Task: estimate the r²SCAN result for Ba2Au4GaGe3 in P-4m2.
Answer: Au–Ge nearest-neighbor distance 2.65 angstrom, Au–Ga nearest-neighbor distance 2.66 angstrom and Ba–Au nearest-neighbor distance 3.51 angstrom

Task: estimate the r²SCAN+rVV10 result for RbSc5Te8 in C2/m.
Answer: Sc–Te nearest-neighbor distance 2.86 angstrom and Rb–Te nearest-neighbor distance 3.87 angstrom

Task: estimate the r²SCAN+rVV10 result for TaNb3Te8 in P-6m2.
Answer: Nb–Te nearest-neighbor distance 2.80 angstrom and Ta–Te nearest-neighbor distance 2.80 angstrom

Q: What does r²SCAN give for Ag3Au2Sn in Fddd?
A: The Ag–Ag nearest-neighbor distance is 2.93 angstrom, the Ag–Au nearest-neighbor distance is 2.93 angstrom and the Au–Sn nearest-neighbor distance is 2.93 angstrom.